When Al5 As6 In1 (space group P1, triclinic) is calculated with DFT (r2SCAN), the lattice constant a is 4.051 Å, the lattice constant b is 6.666 Å and the lattice constant c is 10.73 Å.
When a (001) slab of fcc Au (10.2 Å film) is calculated with SevenNet-0 (machine-learned potential), the surface energy is 0.91 J/m². Experiment gives Au (Fm-3m) a mean surface energy of 1.4 J/m² (solid-vapor).